Relaxed structures from a DFT study of Co on In's site in InAlP2 (P-4m2)

They can include metastable forms and reference structures, such as a clean host or a free molecule. Learned potentials proposed many of the starting structures, and made any amorphous part.

A periodic cell (Al12CoIn11P24, atomic moments summing to 1.8 μB), relaxed in r2SCAN:
48
Lattice="-4.0164 -8.0328 -5.6938 4.0164 -8.0328 5.6938 -8.0328 4.0164 5.6938" pbc="T T T"
Al -6.03 -6.059 -2.873
P -2.011 -12.037 -1.578
P -6.034 -4.04 -1.578
P -2.034 -4.028 -1.585
P -6.04 -8.031 -1.538
P -2.005 -8.031 -1.53
In -4.001 -12.044 0.004
In -4.027 -8.048 0.022
In 0.01 -8.033 0.015
In -8.097 -4.033 -0.049
In -4.029 -4.014 -0.005
P -0.021 -14.295 1.453
P 0.03 -5.977 1.549
P -8.04 -2.032 1.533
P -4.017 -1.996 1.539
P 0.009 -1.766 1.451
P -4.035 -10.056 1.583
P 0.018 -10.081 1.56
P -8.031 -6.012 1.554
P -4.014 -6.024 1.554
Al -2.004 -10.049 2.847
Al -10.045 -5.984 2.827
Al -1.991 -6.013 2.835
Al -10.058 -2.051 2.814
Al -6.032 -2.011 2.83
Al -1.996 -1.961 2.814
Al -6.054 -10.09 2.89
Al -6.023 -6.032 2.852
P -6.016 -8.051 4.143
P -1.973 -8.026 4.127
P -6.028 -4.014 4.137
P -1.975 -3.988 4.108
P -6.036 0.001 4.13
P -6.213 -12.073 4.257
P 2.182 -8.024 4.253
In -8.031 -8.12 5.683
In -3.991 -8.041 5.691
In 0.068 -8.02 5.672
Co 4.009 -8.032 5.687
In -3.996 -4.01 5.671
In -4.036 0.005 5.704
In -8.048 0.093 5.67
P -4.011 -6.021 7.23
P -0.022 -6.02 7.249
P -4.012 -2.012 7.24
Al -5.994 -5.994 8.566
Al -2.031 -5.995 8.564
Al -5.994 -2.034 8.568

A periodic cell (Al12CoIn11P24, atomic moments summing to 3.2 μB), relaxed in r2SCAN:
48
Lattice="-4.0164 -8.0328 -5.6938 4.0164 -8.0328 5.6938 -8.0328 4.0164 5.6938" pbc="T T T"
Al -6.017 -6.05 -2.886
P -2.004 -12.025 -1.57
P -6.026 -8.037 -1.566
P -2.022 -8.042 -1.559
P -6.033 -4.037 -1.576
P -2.013 -4.044 -1.577
In 0.006 -12.077 0.011
In -4.002 -12.049 -0.001
In -4.028 -8.045 0.011
In -0.004 -8.033 0.001
In -8.076 -4.025 -0.035
In -4.02 -4.019 -0.017
In -0.006 -3.989 0.006
P -0.016 -14.208 1.413
P -0.004 -1.857 1.411
P -8.023 -6.02 1.539
P -4.006 -6.023 1.548
P -8.033 -2.021 1.535
P -4.024 -2.009 1.537
P -4.033 -10.058 1.582
P 0.017 -10.044 1.57
P 0.028 -6.019 1.567
Al -10.056 -6.003 2.795
Al -6.016 -6.025 2.842
Al -1.99 -6.023 2.845
Al -10.069 -2.041 2.795
Al -6.03 -2.012 2.837
Al -1.991 -1.983 2.796
Al -6.05 -10.057 2.893
Al -2.001 -10.043 2.852
Al 2.032 -10.024 2.885
P -6.019 -8.026 4.148
P -1.983 -8.029 4.145
P -6.029 -4.017 4.136
P -1.981 -3.995 4.11
P -6.035 -0.009 4.139
P -6.2 -12.051 4.274
P 2.163 -8.027 4.269
In -4 -8.028 5.699
In 0.045 -8.023 5.691
Co 4.006 -8.033 5.694
In -4 -4.007 5.671
In -4.02 -0.004 5.689
P -4.016 -6.008 7.244
P -4.008 -2.014 7.247
P -0.029 -6.013 7.264
Al -2.042 -6.008 8.582
Al -5.99 -2.021 8.577

A periodic cell (Al12CoIn11P24, charge +2), relaxed in r2SCAN with forces of up to 0.18 eV/Å left:
48
Lattice="-4.0164 -8.0328 -5.6938 4.0164 -8.0328 5.6938 -8.0328 4.0164 5.6938" pbc="T T T"
Al -6.058 -6.087 -2.895
P -2.021 -11.993 -1.567
P -6.023 -8.04 -1.56
P -6.059 -4.063 -1.604
P -2.06 -4.074 -1.585
P -2.031 -8.044 -1.529
In -4.019 -12.023 0.006
In -4.044 -8.054 0.042
In -8.06 -4.042 0.004
In -4.06 -4.044 -0.007
P -0.017 -14.313 1.326
P -0.001 -1.746 1.323
P -8.016 -6.041 1.537
P -8.031 -2.019 1.519
P -4.03 -2.024 1.523
P -4.049 -10.069 1.619
P 0.027 -10.047 1.599
P -3.999 -6.029 1.558
P 0.049 -6.01 1.591
Al -10.022 -5.962 2.796
Al -6.001 -6.014 2.843
Al -1.983 -6.003 2.844
Al -10.039 -2.086 2.79
Al -6.03 -2.029 2.836
Al -2.024 -1.953 2.79
Al -6.08 -10.022 2.902
Al -2.008 -10.048 2.859
P -1.935 -8.019 4.128
P -6.02 -4.019 4.137
P -1.965 -3.969 4.089
P -6.029 -0.022 4.134
P -5.988 -8.014 4.157
P 2.272 -8.025 4.341
P -6.33 -12.056 4.354
In -8.049 -0.006 5.642
In -8.012 -8.028 5.658
In -3.959 -8.03 5.689
In 0.03 -8.014 5.749
Co 3.996 -8.035 5.692
In -8.016 -4.014 5.689
In -3.986 -3.992 5.652
In -4.022 -0.007 5.682
P -4.014 -6.004 7.228
P -4.002 -2.008 7.244
P -0.058 -5.985 7.272
Al -5.967 -6.05 8.572
Al -2.086 -6.04 8.586
Al -5.954 -1.971 8.577

A periodic cell (Al12CoIn11P24, charge -2, atomic moments summing to 1.8 μB), relaxed in r2SCAN:
48
Lattice="-4.0164 -8.0328 -5.6938 4.0164 -8.0328 5.6938 -8.0328 4.0164 5.6938" pbc="T T T"
Al -2.072 -10.033 -2.895
Al -5.938 -6.026 -2.893
Al -2.064 -6.029 -2.887
P -1.99 -12.055 -1.577
P -6.021 -8.031 -1.562
P -2.007 -8.034 -1.555
P -6.034 -4.023 -1.555
P -1.988 -4.014 -1.572
In -8.136 -4.021 -0.069
In -3.982 -12.073 -0.001
In -4.018 -8.051 0.009
In -0.007 -8.034 0.009
In -4.005 -3.997 -0.022
In -0.004 -3.898 0.05
In -0.002 -12.154 0.051
P 0.028 -14.257 1.446
P 0.02 -1.783 1.421
P 0.013 -10.065 1.538
P -4.011 -6.016 1.547
P 0.011 -5.997 1.532
P -8.036 -2.026 1.549
P -3.992 -1.993 1.549
P -4.027 -10.067 1.576
P -8.04 -6.012 1.551
Al -1.987 -10.053 2.84
Al -6.032 -6.039 2.843
Al -1.985 -6.037 2.838
Al -6.019 -1.998 2.829
Al -1.919 -1.993 2.79
Al -6.048 -10.128 2.914
Al 2.014 -9.994 2.879
Al 2.008 -6.079 2.877
P -6.037 -8.05 4.137
P -1.996 -8.041 4.145
P -6.026 -4.016 4.132
P -1.981 -4.014 4.117
P -6.038 0.006 4.132
P 2.145 -8.038 4.194
P -6.263 -12.055 4.298
In -4.017 -8.038 5.698
In 0.084 -8.019 5.657
Co 3.904 -8.007 5.677
In -3.998 -4.012 5.683
In -4.021 0.006 5.688
P -4.012 -6.02 7.245
P -4.02 -2.008 7.246
P 0.01 -6.03 7.273
Al -2.017 -5.949 8.602

A periodic cell (Al12CoIn11P24, charge -4), relaxed in r2SCAN with forces of up to 0.24 eV/Å left:
48
Lattice="-4.0164 -8.0328 -5.6938 4.0164 -8.0328 5.6938 -8.0328 4.0164 5.6938" pbc="T T T"
Al -2.12 -10.038 -2.933
Al -5.907 -6.029 -2.946
Al -2.113 -6.024 -2.936
P -1.987 -12.054 -1.581
P -6.019 -8.029 -1.569
P -2.021 -8.032 -1.575
P -6.002 -4.026 -1.579
P -1.978 -4.005 -1.577
In -8.164 -4.017 -0.144
In -4.018 -8.06 -0.006
In -0.024 -8.032 -0.002
Co -12.021 -4.015 0.009
In -3.991 -3.988 -0.024
In -0.015 -12.168 0.105
In -0.015 -3.889 0.109
P 0.005 -14.361 1.36
P -0.001 -1.694 1.363
P -8.065 -6 1.522
P -4.027 -6.024 1.546
P -8.056 -2.039 1.531
P -3.999 -1.981 1.547
P -4.029 -10.065 1.573
P 0.029 -10.021 1.574
P 0.01 -6.039 1.573
Al -1.99 -10.039 2.845
Al -6.065 -6.044 2.83
Al -6.035 -1.987 2.817
Al -1.897 -1.984 2.752
Al -6.056 -10.156 2.931
Al -2.004 -6.05 2.85
Al 2.029 -9.917 2.958
Al 2.017 -6.142 2.952
P -6.063 -8.051 4.133
P -6.029 -4.017 4.123
P -1.988 -4.011 4.11
P -6.056 0.009 4.141
P -2.015 -8.04 4.165
P -6.353 -12.06 4.312
P 2.354 -8.025 4.354
In 0.156 -8.007 5.603
In -4.047 -8.03 5.705
In -3.995 -4.021 5.689
In 0.037 -4.049 5.689
In -4.024 -0.004 5.682
P -4.029 -2.018 7.247
P -4.02 -6.015 7.258
P 0.008 -6.036 7.27
Al -2.011 -5.928 8.618

A periodic cell (Al12CoIn11P24, charge -3, atomic moments summing to 1.5 μB), relaxed in r2SCAN:
48
Lattice="-4.0164 -8.0328 -5.6938 4.0164 -8.0328 5.6938 -8.0328 4.0164 5.6938" pbc="T T T"
Al -2.094 -10.044 -2.904
Al -5.93 -6.04 -2.912
Al -2.09 -6.032 -2.907
P -1.993 -12.066 -1.574
P -6.019 -8.04 -1.562
P -2.008 -8.039 -1.572
P -5.993 -4.029 -1.568
P -1.978 -4.011 -1.575
In -8.108 -4.02 -0.095
In -4.008 -8.054 -0.002
In -0.019 -8.034 0.013
In -3.986 -3.994 -0.015
In -0.016 -12.169 0.077
In -0.007 -3.904 0.075
P 0.006 -14.311 1.415
P -0.002 -1.767 1.422
P -8.056 -6.004 1.544
P -4.025 -6.024 1.548
P -8.05 -2.043 1.549
P -4.018 -10.065 1.566
P 0.011 -10.056 1.556
P 0.008 -6.013 1.562
P -4.01 -1.988 1.555
Al -1.993 -10.05 2.847
Al -6.051 -6.045 2.84
Al -2.004 -6.048 2.847
Al -6.034 -1.999 2.831
Al -1.927 -1.997 2.781
Al -6.042 -10.127 2.901
Al 2.018 -9.962 2.913
Al 2.019 -6.114 2.912
P -6.063 -8.054 4.139
P -6.039 -4.024 4.13
P -1.991 -4.024 4.121
P -6.048 0.007 4.137
P -6.217 -12.061 4.247
P -2.022 -8.044 4.157
P 2.211 -8.037 4.277
In 0.096 -8.023 5.638
In -4.041 -8.048 5.702
In 0.032 -4.051 5.695
In -4.005 -4.023 5.69
In -4.022 0.004 5.688
P -4.022 -2.013 7.248
P -4.022 -6.028 7.251
P 0.012 -6.046 7.268
Al -2.011 -5.96 8.581
Co -4.001 -4.028 11.341

A periodic cell (Al12CoIn11P24, charge -1, atomic moments summing to 2.5 μB), relaxed in r2SCAN:
48
Lattice="-4.0164 -8.0328 -5.6938 4.0164 -8.0328 5.6938 -8.0328 4.0164 5.6938" pbc="T T T"
Al -2.055 -10.033 -2.893
Al -5.984 -6.035 -2.894
Al -2.058 -6.036 -2.888
P -1.998 -12.038 -1.57
P -6.029 -8.033 -1.565
P -2.011 -8.037 -1.564
P -6.041 -4.029 -1.568
P -2.008 -4.024 -1.569
In -3.995 -12.061 0
In 0 -12.112 0.03
In -4.02 -8.041 -0.001
In -0.007 -8.033 0.005
In -8.104 -4.018 -0.047
In -4.021 -4.01 -0.015
In -0.006 -3.954 0.023
Co -0.001 -0.002 0.005
P -0.004 -14.217 1.44
P -0.005 -1.85 1.438
P -8.041 -6.015 1.543
P -8.044 -2.02 1.544
P -4.015 -2 1.544
P -4.031 -10.051 1.565
P 0.015 -10.052 1.557
P -4.01 -6.022 1.55
P 0.023 -6.011 1.555
Al -2.001 -10.046 2.841
Al -6.03 -6.031 2.841
Al -1.988 -6.029 2.846
Al -6.03 -2.006 2.835
Al -1.966 -1.993 2.799
Al -6.043 -10.087 2.892
Al 2.021 -10 2.89
Al 2.026 -6.064 2.894
P -6.031 -8.037 4.14
P -1.978 -8.038 4.144
P -6.027 -4.017 4.137
P -1.988 -4.003 4.122
P -6.039 0.003 4.131
P -6.197 -12.054 4.241
P 2.178 -8.033 4.244
In -4.006 -8.036 5.69
In 0.082 -8.02 5.671
In -4.001 -4.011 5.686
In -4.024 0.001 5.687
P -4.021 -6.024 7.241
P -4.016 -2.005 7.248
P -0.012 -6.026 7.263
Al -2.029 -5.981 8.574

A periodic cell (Al12CoIn11P24, charge +1, atomic moments summing to 1.1 μB), relaxed in r2SCAN:
48
Lattice="-4.0164 -8.0328 -5.6938 4.0164 -8.0328 5.6938 -8.0328 4.0164 5.6938" pbc="T T T"
Al -6.04 -6.068 -2.86
Al -2.022 -6.078 -2.864
P -2.004 -12.021 -1.564
P -6.081 -4.048 -1.568
P -2.051 -4.045 -1.57
P -6.031 -8.031 -1.533
P -2.015 -8.036 -1.514
In -4 -12.039 0.007
In -4.032 -8.052 0.043
In -8.139 -4.026 -0.012
In -4.058 -4.025 0.002
In -0.019 -3.94 -0.021
Co -0.004 -0.001 0.002
P -0.016 -14.313 1.433
P -0.009 -1.75 1.429
P -8.048 -6.022 1.545
P -8.051 -2.017 1.532
P -4.017 -2.007 1.541
P -4.03 -10.067 1.606
P 0.027 -10.08 1.576
P -4.005 -6.025 1.565
P 0.052 -5.985 1.567
Al -10.046 -5.972 2.833
Al -6.023 -6.019 2.839
Al -1.973 -6.009 2.839
Al -6.038 -2.015 2.83
Al -2.008 -1.96 2.829
Al -1.995 -10.055 2.861
Al -6.073 -10.049 2.866
P -6.006 -8.035 4.135
P -1.916 -8.025 4.13
P -6.033 -4.014 4.13
P -1.963 -3.987 4.105
P -6.053 0 4.121
P -6.313 -12.062 4.239
P 2.278 -8.035 4.249
In -3.995 -4.001 5.647
In -8.01 -8.107 5.682
In -3.965 -8.049 5.663
In 0.108 -8.021 5.715
In -8.018 -4.018 5.709
In -4.046 0.014 5.679
P -4.019 -6.026 7.191
P -4.008 -2 7.213
P -0.027 -6.006 7.262
Al -5.969 -6.041 8.55
Al -2.073 -6.024 8.537
Al -5.956 -1.993 8.558

A periodic cell (Al12CoIn11P24, charge +1, atomic moments summing to 2.5 μB), relaxed in r2SCAN:
48
Lattice="-4.0164 -8.0328 -5.6938 4.0164 -8.0328 5.6938 -8.0328 4.0164 5.6938" pbc="T T T"
Al -6.056 -6.058 -2.858
P -2.017 -12.032 -1.57
P -6.057 -4.04 -1.572
P -2.048 -4.034 -1.587
P -6.038 -8.036 -1.539
P -2.007 -8.036 -1.526
Co -0.006 -16.058 0.001
In -4.012 -12.034 0.008
In -4.029 -8.045 0.026
In -8.101 -4.032 -0.017
In -4.044 -4.024 0
P -0.03 -14.306 1.466
P -8.041 -2.022 1.536
P -4.019 -2.003 1.533
P 0.014 -1.765 1.458
P -4.034 -10.051 1.587
P 0.016 -10.08 1.566
P -8.024 -6.023 1.553
P -4.011 -6.026 1.558
P 0.031 -5.977 1.554
Al -10.024 -5.983 2.831
Al -1.99 -6.005 2.836
Al -10.044 -2.059 2.824
Al -6.032 -2.016 2.832
Al -2.013 -1.961 2.82
Al -6.054 -10.071 2.878
Al -2.009 -10.051 2.852
Al -6.016 -6.029 2.851
P -6.001 -8.05 4.145
P -1.951 -8.024 4.12
P -6.022 -4.015 4.135
P -1.975 -3.984 4.107
P -6.035 0 4.126
P -6.243 -12.074 4.248
P 2.211 -8.022 4.244
In -8.051 0.064 5.642
In -8.021 -8.088 5.656
In -3.972 -8.042 5.687
In 0.063 -8.019 5.695
In -8.014 -4.016 5.697
In -3.994 -4.01 5.667
In -4.039 0.003 5.698
P -4.013 -6.023 7.225
P -0.027 -6.012 7.248
P -4.007 -2.013 7.238
Al -5.988 -6.015 8.554
Al -2.039 -6.012 8.552
Al -5.987 -2.011 8.555

A periodic cell (Al24CoIn23P48, atomic moments summing to 1.8 μB), relaxed in r2SCAN:
96
Lattice="0 8.0328 11.3876 8.0328 -12.0491 0 8.0328 12.0491 0" pbc="T T T"
In 4.015 -4.008 0.002
In 12.051 -4.009 0.003
Co 16.058 -0.004 0.005
In 4.01 4.008 0.004
In 12.052 4.009 0.004
P 8.037 -10.286 1.47
P 8.03 -6.098 1.527
P 4.01 -1.995 1.544
P 8.031 -2.023 1.545
P 12.049 -1.999 1.546
P 4.013 1.995 1.546
P 8.031 2.027 1.548
P 12.05 1.993 1.543
P 4.014 6.023 1.546
P 12.046 6.025 1.546
P 8.029 6.099 1.53
P 8.027 10.278 1.466
Al 6.023 -6.046 2.835
Al 10.034 -6.045 2.834
Al 6.016 -2.009 2.837
Al 10.041 -2.009 2.838
Al 1.994 1.958 2.823
Al 6.016 2.013 2.843
Al 10.044 2.01 2.843
Al 14.069 1.952 2.818
Al 6.022 6.046 2.836
Al 10.034 6.045 2.838
Al 6.036 10.085 2.819
Al 10.021 10.092 2.817
P 6.024 -4.028 4.123
P 10.041 -4.028 4.124
P 6.025 -0.001 4.14
P 10.037 -0.002 4.143
P 1.993 3.987 4.117
P 6.02 4.032 4.137
P 10.04 4.029 4.138
P 14.07 3.982 4.113
P 6.037 8.061 4.116
P 10.024 8.066 4.113
P 2.023 -0.004 4.179
P 14.041 -0.008 4.175
In 8.029 -8.034 5.686
In 8.032 -4.019 5.68
In 4.037 -0.013 5.724
In 8.03 -0.005 5.694
In 12.029 -0.01 5.72
In 3.999 4.019 5.689
In 8.03 4.021 5.691
In 12.061 4.015 5.685
In 4.022 8.043 5.676
In 8.031 8.038 5.686
In 12.04 8.044 5.673
In 8.03 12.046 5.706
P 8.03 -6.023 7.232
P 8.032 -2.019 7.237
P 8.03 2.007 7.243
P 3.992 6.042 7.247
P 8.029 6.029 7.24
P 12.063 6.038 7.24
P 8.032 14.064 7.248
P 4.016 2.012 7.252
P 12.043 2.013 7.252
P 3.992 10.022 7.267
P 8.029 10.032 7.253
P 12.069 10.015 7.271
Al 6.025 1.998 8.548
Al 10.032 2.002 8.548
Al 6.013 6.028 8.536
Al 10.044 6.029 8.535
Al 6.014 10.037 8.545
Al 10.042 10.035 8.547
Al 6.022 14.068 8.545
Al 10.036 14.069 8.55
Al 6.053 -2.063 8.578
Al 10.011 -2.059 8.575
Al 1.978 6.075 8.572
Al 14.075 6.071 8.561
P 6.026 -0.024 9.836
P 10.039 -0.021 9.835
P 2.008 4.04 9.836
P 6.024 4.013 9.832
P 10.043 4.015 9.835
P 14.054 4.04 9.831
P 6.003 8.031 9.84
P 10.06 8.029 9.842
P 6.019 12.055 9.836
P 10.043 12.054 9.837
P 1.815 8.034 9.961
P 14.245 8.022 9.956
In 8.034 -0.13 11.385
In 8.032 3.985 11.383
In 3.942 8.034 11.351
In 8.031 8.033 11.382
In 12.12 8.028 11.352
In 8.03 12.087 11.383
In 8.03 16.196 11.379

A periodic cell (Al24CoIn23P48, charge -2, atomic moments summing to 1.8 μB), relaxed in r2SCAN:
96
Lattice="0 8.0328 11.3876 8.0328 -12.0491 0 8.0328 12.0491 0" pbc="T T T"
In 3.999 -3.996 0.005
In 8.032 -4.033 0.01
In 12.066 -4.001 0.002
In 4.001 4.002 0.005
In 8.031 4.038 0.011
In 12.064 4.004 0.002
In 8.031 -8.155 0.066
In 8.03 8.162 0.063
P 8.052 -10.26 1.444
P 8.048 10.266 1.436
P 8.032 -6.051 1.546
P 3.998 -1.988 1.549
P 4.015 6.027 1.549
P 12.048 6.025 1.547
P 8.031 6.056 1.545
P 8.034 -2.01 1.557
P 12.072 -1.995 1.551
P 4 1.994 1.55
P 8.032 2.015 1.558
P 12.071 1.996 1.552
Al 6.027 -6.027 2.848
Al 6.004 -2.003 2.836
Al 10.06 -2.003 2.838
Al 1.941 1.994 2.801
Al 6.003 2.011 2.841
Al 10.059 2.006 2.838
Al 14.14 1.989 2.794
Al 6.027 6.032 2.849
Al 10.034 6.03 2.848
Al 6.109 10.061 2.791
Al 9.97 10.063 2.797
Al 10.035 -6.024 2.851
P 6.026 -4.012 4.141
P 10.044 -4.009 4.144
P 2.008 0.002 4.142
P 6.027 0.003 4.146
P 10.044 0.002 4.148
P 14.056 -0.002 4.143
P 2.002 4.01 4.134
P 10.045 4.015 4.144
P 14.072 4.002 4.124
P 6.031 8.049 4.128
P 10.037 8.045 4.129
P 6.016 4.021 4.153
In 8.035 -8.016 5.699
In 8.033 -4.017 5.707
In 4.003 -0.002 5.695
In 8.034 -0.013 5.708
In 12.061 -0.018 5.705
In 3.994 4.037 5.709
In 8.033 4.023 5.698
In 12.068 4.017 5.69
In 4.029 8.041 5.698
In 8.034 8.036 5.686
In 12.039 8.036 5.694
In 8.034 12.049 5.686
P 12.045 2.006 7.248
P 12.052 6.024 7.247
P 8.033 14.057 7.248
P 8.033 -6.022 7.254
P 8.032 -2.013 7.255
P 4.016 2.012 7.251
P 8.034 2.013 7.25
P 3.994 6.044 7.271
P 8.029 6.032 7.251
P 3.991 10.03 7.274
P 8.03 10.039 7.252
P 12.054 10.041 7.252
Al 10.044 6.032 8.546
Al 6.015 10.033 8.548
Al 10.042 10.036 8.546
Al 6.029 -2.063 8.58
Al 10.013 -2.092 8.621
Al 6.023 1.996 8.557
Al 10.039 1.99 8.561
Al 6.013 6.038 8.551
Al 1.981 6.112 8.619
Al 14.061 6.079 8.575
Al 6.024 14.072 8.552
Al 10.036 14.079 8.557
P 6.041 -0.014 9.84
P 10.023 -0.018 9.847
P 1.99 4.037 9.845
P 6.024 4.018 9.841
P 10.041 4.015 9.841
P 14.073 4.031 9.838
P 6.024 12.052 9.839
P 10.04 12.054 9.84
P 6.008 8.037 9.856
P 10.058 8.035 9.851
P 14.193 8.03 9.894
P 1.77 8.034 9.996
In 3.894 8.037 11.331
In 12.143 8.033 11.348
In 8.03 8.036 11.385
Co 15.955 8.042 11.372

A periodic cell (Al24CoIn23P48, charge -1, atomic moments summing to 2.5 μB), relaxed in r2SCAN:
96
Lattice="0 8.0328 11.3876 8.0328 -12.0491 0 8.0328 12.0491 0" pbc="T T T"
In 8.035 -8.121 0.034
In 4.008 -4.005 0.003
In 8.034 -4.031 0.003
In 12.059 -4.006 0.003
In 8.034 0.004 0.002
In 4.009 4.009 0.004
In 8.034 4.038 0.008
In 12.059 4.01 0.004
In 8.034 8.124 0.031
Co 8.03 12.051 0.013
P 8.035 -10.214 1.458
P 8.032 -6.053 1.542
P 4.006 -1.995 1.548
P 12.059 -1.997 1.548
P 4.006 1.998 1.549
P 12.06 1.999 1.549
P 8.032 6.059 1.546
P 8.033 10.215 1.452
P 8.033 -2.013 1.552
P 8.033 2.019 1.558
P 4.016 6.026 1.55
P 12.049 6.026 1.55
Al 6.027 -6.03 2.847
Al 10.035 -6.03 2.846
Al 6.013 -2.004 2.84
Al 10.05 -2.005 2.841
Al 1.964 1.985 2.812
Al 6.011 2.011 2.845
Al 10.052 2.011 2.846
Al 14.102 1.985 2.81
Al 6.026 6.035 2.848
Al 10.037 6.036 2.848
Al 6.07 10.064 2.806
Al 9.994 10.065 2.807
P 6.027 -4.015 4.138
P 10.042 -4.016 4.139
P 6.025 0.002 4.145
P 10.042 0.001 4.146
P 2 4.002 4.128
P 6.021 4.024 4.148
P 10.048 4.024 4.149
P 14.068 4 4.126
P 6.032 8.052 4.129
P 10.035 8.054 4.128
P 2.013 -0.003 4.151
P 14.056 -0.003 4.15
In 8.033 -8.025 5.694
In 8.034 -4.015 5.7
In 4.017 -0.01 5.707
In 8.034 -0.006 5.702
In 12.052 -0.008 5.705
In 3.999 4.025 5.698
In 8.034 4.024 5.699
In 12.069 4.025 5.698
In 4.024 8.042 5.691
In 8.033 8.039 5.69
In 12.043 8.042 5.69
In 8.034 12.048 5.695
P 8.033 -6.024 7.246
P 8.034 -2.011 7.25
P 4.016 2.01 7.249
P 8.032 2.012 7.247
P 12.048 2.011 7.248
P 8.033 6.034 7.25
P 8.033 14.059 7.247
P 3.998 6.038 7.257
P 12.066 6.04 7.255
P 3.999 10.033 7.266
P 8.034 10.039 7.255
P 12.068 10.03 7.267
Al 6.016 6.033 8.545
Al 10.048 6.034 8.545
Al 6.017 10.038 8.548
Al 10.047 10.037 8.549
Al 6.024 14.069 8.549
Al 6.047 -2.056 8.59
Al 10.019 -2.057 8.59
Al 6.024 2.001 8.551
Al 10.039 2.001 8.552
Al 1.985 6.076 8.586
Al 14.078 6.075 8.584
Al 10.038 14.069 8.55
P 6.036 -0.009 9.841
P 10.034 -0.009 9.841
P 2.001 4.029 9.84
P 6.024 4.017 9.837
P 10.044 4.018 9.837
P 14.067 4.029 9.839
P 6.007 8.035 9.85
P 6.026 12.054 9.84
P 10.043 12.053 9.84
P 1.83 8.033 9.946
P 10.062 8.035 9.852
P 14.236 8.032 9.943
In 3.934 8.036 11.354
In 12.133 8.034 11.356

A periodic cell (Al24CoIn23P48, charge +1, atomic moments summing to 1.1 μB), relaxed in r2SCAN:
96
Lattice="0 8.0328 11.3876 8.0328 -12.0491 0 8.0328 12.0491 0" pbc="T T T"
In 8.04 -8.146 0.007
In 4.016 -4.012 0.005
In 8.034 -4.045 0.001
In 12.051 -4.011 0.009
Co 0.013 -0.003 0.023
In 8.032 0.011 0.001
In 12.16 0.002 0.004
In 4.014 4.018 0.01
In 12.058 4.02 0.011
In 8.035 4.061 0.007
P 8.022 -10.301 1.46
P 8.033 -6.093 1.538
P 4.001 -1.998 1.547
P 8.032 -2.016 1.544
P 8.033 6.104 1.547
P 8.017 10.295 1.453
P 12.059 -2 1.553
P 4.005 2.002 1.552
P 8.035 2.036 1.56
P 12.062 2.005 1.555
P 4.02 6.027 1.555
P 12.048 6.029 1.556
Al 6.026 -6.044 2.84
Al 10.039 -6.043 2.837
Al 6.019 -2.001 2.838
Al 10.04 -2.002 2.84
Al 2 1.95 2.839
Al 14.063 1.95 2.846
Al 6.025 6.053 2.849
Al 6.031 10.09 2.841
Al 10.027 10.095 2.834
Al 6.016 2.02 2.854
Al 10.049 2.019 2.855
Al 10.04 6.05 2.85
P 6.019 -4.021 4.122
P 10.051 -4.023 4.122
P 6.019 0.003 4.143
P 10.047 0.003 4.145
P 1.992 3.985 4.116
P 6.022 4.041 4.148
P 14.072 3.985 4.12
P 6.045 8.067 4.132
P 10.02 8.072 4.127
P 2.017 -0.01 4.199
P 14.044 -0.01 4.199
P 10.049 4.038 4.154
In 8.035 -4.009 5.662
In 4.047 -0.009 5.741
In 8.034 0.021 5.679
In 12.023 -0.002 5.736
In 3.998 4.018 5.695
In 8.034 4.029 5.703
In 12.071 4.017 5.702
In 8.033 8.04 5.706
In 12.047 8.05 5.679
In 4.022 8.05 5.682
In 8.029 12.043 5.734
In 8.032 16.048 5.68
P 8.038 -6.023 7.205
P 8.042 -2.002 7.212
P 8.033 2.012 7.248
P 4.017 2.017 7.263
P 12.048 2.017 7.269
P 3.988 6.049 7.255
P 8.035 6.036 7.261
P 12.085 6.055 7.264
P 3.992 10.022 7.285
P 8.037 10.027 7.279
P 12.089 10.008 7.293
P 8.035 14.067 7.26
Al 6.009 6.03 8.547
Al 6.096 -2.016 8.57
Al 9.996 -2.021 8.561
Al 6.03 2.011 8.551
Al 10.033 2.011 8.554
Al 1.962 6.047 8.552
Al 10.056 6.032 8.55
Al 14.118 6.043 8.557
Al 6.014 10.043 8.563
Al 10.058 10.04 8.567
Al 6.028 14.066 8.556
Al 10.039 14.067 8.559
P 6.035 -0.008 9.848
P 10.04 -0.012 9.845
P 2.009 4.04 9.842
P 6.024 4.019 9.841
P 10.046 4.02 9.844
P 14.06 4.038 9.843
P 6.022 12.059 9.85
P 1.735 8.037 9.941
P 5.974 8.034 9.854
P 10.098 8.033 9.861
P 10.05 12.056 9.85
P 14.341 8.035 9.963
In 3.908 8.037 11.384
In 8.035 16.183 11.385

A periodic cell (Al12CoIn11P24, charge +2), relaxed in HSE06:
48
Lattice="-4.0164 -8.0328 -5.6938 4.0164 -8.0328 5.6938 -8.0328 4.0164 5.6938" pbc="T T T"
Al -6.066 -6.091 -2.888
P -2.029 -11.988 -1.565
P -6.022 -8.044 -1.553
P -6.066 -4.065 -1.6
P -2.063 -4.079 -1.584
P -2.022 -8.042 -1.524
In -4.024 -12.019 0.008
In -4.038 -8.057 0.038
In -8.063 -4.039 0.01
In -4.061 -4.048 -0.013
P -0.019 -14.303 1.329
P -0.004 -1.755 1.321
P -8.015 -6.037 1.536
P -8.028 -2.019 1.517
P -4.031 -2.027 1.515
P -4.05 -10.065 1.616
P 0.029 -10.063 1.595
P -3.998 -6.033 1.551
P 0.057 -6 1.586
Al -10.018 -5.956 2.796
Al -5.999 -6.01 2.845
Al -1.981 -6.002 2.842
Al -10.033 -2.09 2.791
Al -6.028 -2.029 2.837
Al -2.03 -1.953 2.79
Al -6.083 -10.014 2.901
Al -2.008 -10.047 2.862
P -1.928 -8.016 4.134
P -6.026 -4.016 4.147
P -1.964 -3.968 4.093
P -6.028 -0.024 4.142
P -5.984 -8.009 4.159
P -6.323 -12.056 4.347
P 2.27 -8.027 4.341
In -8.015 -8.028 5.644
In -8.053 -0.006 5.633
In -3.957 -8.032 5.687
Co 4.001 -8.033 5.693
In -8.017 -4.018 5.704
In -3.987 -3.994 5.651
In -4.02 -0.004 5.685
In 0.032 -8.011 5.758
P -4.017 -6.006 7.217
P -4.002 -2.01 7.236
P -0.063 -5.979 7.273
Al -5.963 -6.06 8.57
Al -2.094 -6.048 8.585
Al -5.947 -1.965 8.578
